{"compound": "the reaction Sc(acac)3(g) + 6 Al(CH3)3(g) → Al3Sc(s) + 3 Al(acac)(CH3)2(g) + 4 CH3CCH(g) + 10 H2(g)", "system": "acac: acetylacetonate", "method": "rev-vdW-DF2", "remark": "this method missed its lab check, putting depositions too far uphill", "electronic reaction energy [eV]": 9.31, "reaction free energy with each gas at 1 bar (200 °C) [eV]": 2.92, "reaction free energy with each gas at 1 bar (300 °C) [eV]": 1.92, "reaction free energy with each gas at 1 bar (400 °C) [eV]": 0.90}
{"compound": "reaction Ru(C2H5)Cp(CO)2(g) + 19/3 O3(g) → Ru(s) + 7 CO2(g) + 2 CO(g) + 5 H2O(g)", "method": "rev-vdW-DF2", "remark": "this method missed its lab check, putting depositions too far uphill", "electronic reaction energy [eV]": -46.20, "reaction free energy with each gas at 1 bar (200 °C) [eV]": -50.46, "reaction free energy with each gas at 1 bar (300 °C) [eV]": -51.38, "reaction free energy with each gas at 1 bar (400 °C) [eV]": -52.29}
{"compound": "reaction Ir(C2H4)2Cp(g) + 37/2 O3(g) → Ir(s) + C2H4(g) + 7 CO2(g) + 37/2 O2(g) + 9/2 H2O(g)", "method": "rev-vdW-DF2", "remark": "this method missed its lab check, putting depositions too far uphill", "electronic reaction energy [eV]": -63.70, "reaction free energy with each gas at 1 bar (200 °C) [eV]": -71.35, "reaction free energy with each gas at 1 bar (300 °C) [eV]": -73.01, "reaction free energy with each gas at 1 bar (400 °C) [eV]": -74.63}
{"compound": "reaction MoH2(EtCp)2(g) + 14 H2O(g) → Mo(s) + 14 CO(g) + 24 H2(g)", "method": "optB88-vdW//rev-vdW-DF2", "remark": "this method missed its lab check, putting depositions too far uphill", "electronic reaction energy [eV]": 22.90, "reaction free energy with each gas at 1 bar (200 °C) [eV]": 3.38, "reaction free energy with each gas at 1 bar (300 °C) [eV]": 0.35, "reaction free energy with each gas at 1 bar (400 °C) [eV]": -2.72}
{"compound": "WSi2(s) formation via W(C6H6)2(g) + 4 SiH3Cl(g) → WSi2(s) + 2 SiCl2(g) + 6 C2H2(g) + 6 H2(g)", "method": "r²SCAN+rVV10//rev-vdW-DF2", "remark": "this method missed its lab check, putting depositions too far uphill", "electronic reaction energy [eV]": 14.29, "reaction free energy with each gas at 1 bar (200 °C) [eV]": 7.12, "reaction free energy with each gas at 1 bar (300 °C) [eV]": 5.79, "reaction free energy with each gas at 1 bar (400 °C) [eV]": 4.44}
{"compound": "MoF5(g) + 13/4 SiH3Cl(g) → MoSi2(s) + 5/4 SiF4(g) + 13/4 H2(g) + 13/4 HCl(g)", "method": "RPBE//rev-vdW-DF2", "remark": "this method missed its lab check, putting depositions too far uphill", "electronic reaction energy [eV]": -4.30, "reaction free energy with each gas at 1 bar (200 °C) [eV]": -5.85, "reaction free energy with each gas at 1 bar (300 °C) [eV]": -6.14, "reaction free energy with each gas at 1 bar (400 °C) [eV]": -6.45}
{"compound": "reaction NiCp2(g) + 2 SiH4(g) → NiSi2(s) + 2 CpH(g) + 3 H2(g)", "method": "RPBE//rev-vdW-DF2", "remark": "this method missed its lab check, putting depositions too far uphill", "electronic reaction energy [eV]": -1.91, "reaction free energy with each gas at 1 bar (200 °C) [eV]": -2.93, "reaction free energy with each gas at 1 bar (300 °C) [eV]": -3.14, "reaction free energy with each gas at 1 bar (400 °C) [eV]": -3.36}
{"compound": "reaction 3 Mo(CO)6(g) + 1/2 Si2H6(g) → Mo3Si(s) + 18 CO(g) + 3/2 H2(g)", "method": "r²SCAN+rVV10//rev-vdW-DF2", "remark": "this method missed its lab check, putting depositions too far uphill", "electronic reaction energy [eV]": 14.17, "reaction free energy with each gas at 1 bar (200 °C) [eV]": 2.42, "reaction free energy with each gas at 1 bar (300 °C) [eV]": 0.19, "reaction free energy with each gas at 1 bar (400 °C) [eV]": -2.01}
{"compound": "reaction 3 Al(CH3CH(CH2)CH3)3(g) + 4 Ti(CH3)Cl3(g) → Al3Ti(s) + 3 TiCl4(g) + 5/2 CH3CH(CH3)CH3(g) + 13/2 CH3C(CH2)CH3(g) + 4 CH4(g)", "method": "optB88-vdW//rev-vdW-DF2", "remark": "this method missed its lab check, putting depositions too far uphill", "electronic reaction energy [eV]": -0.85, "reaction free energy with each gas at 1 bar (200 °C) [eV]": -6.86, "reaction free energy with each gas at 1 bar (300 °C) [eV]": -8.04, "reaction free energy with each gas at 1 bar (400 °C) [eV]": -9.19}
{"compound": "reaction Rh(C2H4)2Cp(g) + 1/2 H2(g) → Rh(s) + CpH(g) + 2 C2H4(g)", "method": "rev-vdW-DF2", "remark": "this method missed its lab check, putting depositions too far uphill", "electronic reaction energy [eV]": 0.31, "reaction free energy with each gas at 1 bar (200 °C) [eV]": -0.92, "reaction free energy with each gas at 1 bar (300 °C) [eV]": -1.16, "reaction free energy with each gas at 1 bar (400 °C) [eV]": -1.40}
{"compound": "deposition of TaSi2(s) from TaI5(g) and 13/4 SiH2Cl2(g), releasing 5/4 SiI4(g) and 13/2 HCl(g)", "method": "RPBE//rev-vdW-DF2", "remark": "this method missed its lab check, putting depositions too far uphill", "electronic reaction energy [eV]": 3.53, "reaction free energy with each gas at 1 bar (200 °C) [eV]": 1.49, "reaction free energy with each gas at 1 bar (300 °C) [eV]": 1.09, "reaction free energy with each gas at 1 bar (400 °C) [eV]": 0.69}
{"compound": "reaction 1/2 Rh(s) + H2O2(g) → 1/2 RhO2(s) + H2O(g)", "method": "RPBE//rev-vdW-DF2", "remark": "not checked against measurements", "electronic reaction energy [eV]": -2.05, "reaction free energy with each gas at 1 bar (200 °C) [eV]": -1.92, "reaction free energy with each gas at 1 bar (300 °C) [eV]": -1.89, "reaction free energy with each gas at 1 bar (400 °C) [eV]": -1.86}